Computed values

According to PBEsol at r2SCAN's lattice, substitutional carbon on the oxygen site adjacent to substitutional silicon on the hafnium site in ferroelectric orthorhombic HfO2 (charge +1, at a 4-fold site of O, C1 symmetry, local vibrational mode: the 3rd highest of 4) (remark: its lab check passed, but had no case like this) has a harm. freq. of 826 cm-1.

According to HSE06, substitutional chromium on the silicon site in 3C-SiC (3C polytype, charge +1, spin 1/2, about D2d symmetry, nucleus: Si with 4 C at 1.88 to 1.89 Å, 4.36 Å from the atom with the most spin, mean of 4 alike) (remark: the isotropic part lacks core polarization) has a ²⁹Si principal hyperfine coupling constant (smallest in magnitude) of -0.54 MHz, a ²⁹Si A-tensor principal component of second-largest magnitude of -0.58 MHz and a largest-magnitude principal value of the ²⁹Si hyperfine tensor of -1.26 MHz.

At the r2SCAN level, C substituting for Sb at the Ga core of a 90° Shockley partial in GaSb [F-43m, No. 216] (Burgers vector 1/6⟨112⟩, line along ⟨110⟩, glide plane (111), core structure: glide set, with the double-period reconstruction, one defect per 17.3 Å of line) shows a dNN(C) at the dislocation core, q = -1 of 2.02 Å, a Loewdin partial charge of the carbon atom at the dislocation core, for overall defect charge -1 of -0.72 e, a distance of the lowest-energy site from the dislocation core centre, charge state -1 of 4.6 Å and a Voronoi excess volume, before segregation, of its most favourable core site at charge -1 of -3.3 %.

At the LC-ωPBE-D3(BJ)/SMD//B3LYP-D4 with no outer waters level, the aqueous conversion of [Mg(C10H12N2O8)(H2O)]²⁻ (distorted octahedral, singlet, ligand bound by 2 amine N and 3 carboxyl O) to [Mg(C10H12N2O8)]²⁻ (octahedral, singlet, ligand bound by 2 amine N and 4 carboxyl O) (balanced by liquid water; ligand, in any protonation state: ethylenediaminetetraacetate) (remark: not checked against measurements) shows a standard-state Gibbs free energy change (25 °C) of -17.9 kJ/mol.

At the PBEsol level, a CuInP2S6-type monolayer of CuGaP2Se6 (relaxed from a polar start, dipole pointing up) (remark: not checked against measurements; another form is lower than the polar one) shows a lattice const. of 6.276 Å, a vertical centre-to-centre distance between the highest and lowest atoms of 3.39 Å, a 2D sheet polarization normal to the plane (positive toward the top) of 2.94 pC/m and a ΔV (vacuum above minus vacuum below) of 0.332 V.

At the HISS level, substitutional phosphorus on the silicon site adjacent to an interstitial hydrogen atom in low quartz (SiO2) (μ_tot(q = +2) = 0 μB, μ_tot(q = +1) = 1 μB) (remark: it has rearranged away from the named sites; one charge is never the lowest (negative U); the pair isn't bound at some charges; from an extrapolated curve; such values missed their lab check) shows a relaxation energy in charge state +1, from the equilibrium geometry of charge state +2 of 4.70 eV.

According to r2SCAN ΔSCF, an In atom (with a share of the trapped electrons; neighbours O at 2.20, 2.20, 2.25 and 2.30 Å; nearest metal Zn at 2.60 Å; 1.84 Å from the defect) at an O vacancy (charge 0; the missing O was bonded to 1 In and 2 Zn; nearest metals Zn at 1.7 Å, In at 1.8 Å, Zn at 2.4 Å, In at 3.5 Å and In at 3.5 Å) in amorphous InZnO_x (In/Zn = 2/1) (remark: not checked against measurements; a learned potential made the glass; includes a lasting rearrangement of the glass) has an In 3d XPS binding energy shift vs. the mean over In atoms in the defect-free film of -0.20 eV.

According to r2SCAN, an O atom (bonded to 2 In and 2 Ga; 2.51 Å from the defect) at an O vacancy holding one H (charge -1; as H on metal; the missing O was bonded to 2 In and 2 Ga; nearest metals Ga at 1.7 Å, Ga at 1.9 Å, In at 2.9 Å, In at 3.4 Å and In at 3.4 Å) in a-In–Ga–Zn–O with cation ratio In:Ga:Zn = 3:2:1 (remark: such values missed their lab check; a learned potential made the glass; it may ionize in a larger cell; metals trap two of the electrons, and in HSE06 such forms are almost never as stable as charge +1; includes a lasting rearrangement of the glass) has a ¹⁷O quadrupole coupling constant (C_Q) of 3.32 MHz and an electric-field-gradient (EFG) asymmetry η of 0.48.

According to transition-state theory with Eckart tunneling on CCSD(T)//ωB97X-D3(BJ), the vapor-phase conversion of Al(CH3)2Cl and SiH(CH3)3 into AlH(CH3)2 and SiCl(CH3)3 by exchange of ligands (remark: not checked against measurements) has a log10 of the bimolecular rate constant in cm³/(molecule·s) at 100 °C (high-pressure limit) of -25.8, a log10 of the bimolecular rate constant in cm³/(molecule·s) at 200 °C (high-pressure limit) of -23.6, a log10 of the bimolecular rate constant in cm³/(molecule·s) at 300 °C (high-pressure limit) of -22.1 and a log10 of the bimolecular rate constant in cm³/(molecule·s) at 400 °C (high-pressure limit) of -21.1.

According to harmonic transition-state theory on RPBE//rev-vdW-DF2, CH3OH* decomposition to CH2OH* + H* over Ru(10-15) in the presence of coadsorbed ethylcyclopentadienyl (EtCp) at 1.8 nm⁻² (simulation cell of 1.69 nm² in the surface plane) (remark: any barrier to entering the layer is left out) has a common logarithm of the reaction probability per surface collision from the gas phase at 300 °C, layer blocking not included of -9.5.

At the LAK on r2SCAN geometries level, an H atom (neighbours Ga at 1.62 Å (which has 3 O), Ga at 1.80 Å (4 O); nearest O at 2.56 and 2.76 Å) at an O vacancy holding one H (charge -1; as H on metal; the missing O was bonded to 3 Ga; nearest metals Ga at 1.8 Å, Ga at 1.8 Å, Ga at 2.6 Å, Ga at 3.4 Å and Ga at 3.5 Å) in amorphous In-Ga oxide (In:Ga = 1:5) (remark: such values missed their lab check, which had only other elements; a learned potential made the glass; metals trap two of the electrons, and in HSE06 such forms are almost never as stable as charge +1; includes a lasting rearrangement of the glass) shows a ²H quadrupolar coupling constant (C_Q) of 0.104 MHz and an electric-field-gradient (EFG) asymmetry η of 0.03.

According to r2SCAN, substitutional boron on the gallium site adjacent to substitutional cadmium on the gallium site in GaN (charge state -1) (remark: such values missed their lab check, which had only other elements) has a Ga 2p binding-energy shift from the defect-free crystal in the initial-state approximation (average of 2 atoms 2.7 Å from the defect center) of -0.34 eV, a Ga 2p binding energy shift relative to defect-free bulk in the initial-state approximation (single atom 3.5 Å from the defect centre) of -0.23 eV, a Ga 2p binding-energy shift from the defect-free crystal in the initial-state approximation (average of 2 atoms 3.6 Å from the defect center) of -0.49 eV, a Ga 2p binding-energy shift from the defect-free crystal in the initial-state approximation (average of 3 atoms 4.1 Å from the defect center) of -0.20 eV, a Ga 2p binding energy shift relative to defect-free bulk in the initial-state approximation (single atom 4.3 Å from the defect centre) of -0.51 eV and a Ga 2p binding energy shift relative to defect-free bulk in the initial-state approximation (single atom 4.7 Å from the defect centre) of -0.23 eV.

According to r2SCAN+rVV10, a C atom (in C6H14N; bonded to H, N and 2 C; one of 2 alike) of the adsorbed product of the step SiH3(NiPr2) → SiH3* + NiPr2* on bare GaAs(110) (coverage 0.74 per nm²) (remark: the product may have lower forms) has a C–H bond length of 1.10 Å, a C–N bond length of 1.46 Å, a C-C bond distance of 1.53 Å and a perpendicular height above the outermost heavy atom of the adsorbate-free substrate of 2.1 Å.

According to r2SCAN+rVV10//rev-vdW-DF2, adsorbed CH3CNCH2 splitting into adsorbed CH3C and CH2N on θ-CuAl2(101) (Al/Cu-terminated) (remark: not checked against measurements) has a reaction energy relative to isolated adsorbed species, without coadsorbate interactions of 0.34 eV.

At the RPBE on r2SCAN geometries level, Pt migration by the vacancy mechanism in TaN [P-62m] (on Ta's site, paired with a vacancy of Ta) (remark: the same calculation in r2SCAN missed its lab check; may not be converged with the cell's size) shows an activation energy for diffusion with a frozen-in vacancy concentration of 3.37 eV.

According to rev-vdW-DF2, the band of the O-H stretch of hydrogen-bonded OH bonded to two Zr (3 modes per cell) at the reacting site before the step O-H* + MoO2Cl2 → O-MoO2Cl* + HCl on hydroxylated monoclinic ZrO2(001), with 7.5 bridging OH per nm² (1.1 nm² cell) (remark: such values missed their lab check in r2SCAN+rVV10) has an intensity-weighted band center in the harmonic approximation of 3395 cm-1.

At the LAK on r2SCAN geometries level, an O atom (bonded to 1 Ga and 2 Zn; 2.94 Å from the defect) at an O vacancy holding one H (charge -1; as H on metal; the missing O was bonded to 1 Ga and 2 Zn; nearest metals Ga at 1.7 Å, Zn at 2.0 Å, Zn at 2.3 Å, Zn at 2.8 Å and Ga at 3.6 Å) in amorphous GaZnO_x (Ga/Zn = 1/1) (remark: such values missed their lab check; a learned potential made the glass; it may ionize in a larger cell; metals trap two of the electrons) shows a ¹⁷O quadrupole coupling constant (C_Q) of 4.75 MHz.

According to HSE06 on r2SCAN geometries, an O atom (bonded to 3 In; 2.20 Å from the defect) at interstitial H (charge -1; as a hydroxyl; nearest metals In at 2.7 Å, In at 2.8 Å, In at 2.9 Å, In at 3.2 Å and In at 3.7 Å) in amorphous In2O3 (remark: such values missed their lab check; a learned potential made the glass; metals trap two of the electrons, and in HSE06 such forms are almost never as stable as charge +1) has a ¹⁷O quadrupole coupling constant (C_Q) of 4.95 MHz.

At the DD-PBE0 on HSE06 geometries level, substitutional beryllium in Si (charge -1, spin 1/2, about Cs symmetry, nucleus: Si with 4 Si at 2.36 to 2.37 Å, 5.8 Å from the atom with the most spin) (remark: probably depends on the cell's size; the isotropic part lacks core polarization) shows a ²⁹Si isotropic hyperfine coupling constant of -6.88 MHz and a silicon-29 dipolar hyperfine coupling constant (A∥ − A_iso)/2 of -3.86 MHz.

According to HSE06 on r2SCAN geometries, an O atom (bonded to 4 In; to 3 In without the defect; 2.80 Å from the defect) at an O vacancy holding one H (charge +1; as H on metal; the missing O was bonded to 3 In and 1 Ga; nearest metals In at 2.5 Å, In at 2.5 Å, In at 2.7 Å, Ga at 2.7 Å and In at 3.0 Å) in amorphous InGaO_x (In/Ga = 1/1) (remark: such values missed their lab check; a learned potential made the glass; includes a lasting rearrangement of the glass; the sign means little, as η is near 1) has a ¹⁷O quadrupole coupling constant (C_Q) of -2.63 MHz.

According to RPBE on PBEsol geometries, Ar on Al's site at the 1/2⟨110⟩ 60° dislocation in Al [Fm-3m] (Burgers vector 1/2⟨110⟩, line along ⟨110⟩, glide plane (111), one defect per 8.5 Å of line) (remark: the same calculation in r2SCAN missed its lab check) has a defect–dislocation binding energy, positive for attraction of 1.15 eV.

At the PBEsol on rescaled r2SCAN geometries (VASP) level, Cu_Ag at the (111) intrinsic stacking fault in Ag [Fm-3m, No. 225] (vs. its position in the bulk host) (remark: not checked against measurements) shows a site energy ΔE in a hexagonal (ABA) stacking environment, 1.2 Å from the central plane of the planar defect of 0.006 eV, a site energy at 3.6 Å from the fault center (cubic stacking) of 0.003 eV and a site energy at 5.9 Å from the fault center (cubic stacking) of 0.000 eV.

At the LDA level, polar orthorhombic (Pca21) HfO2 with Gd on 6.25% of the cation sites and compensating vacancies on 1.56% of the O sites ((001) film at +2% biaxial strain, one quasi-random Hf30Gd2O63 cell, uniform polarization reversal with the polar and spacer layers swapping roles) (remark: not checked against measurements) shows an energy difference between the reversed and initial states at fixed dopant positions of 13.2 meV per formula unit and a spontaneous polarisation along c, taken as half the switched charge of 45.7 μC cm⁻².

According to PBE0-D3(BJ)//ωB97X-D3(BJ), the vapor-phase conversion of GaH2(C2H5) and SiH4 into GaH3 and SiH3CH2CH3 by exchange of ligands (remark: not checked against measurements) has an enthalpy of reaction at 298 K of -11.7 kJ/mol.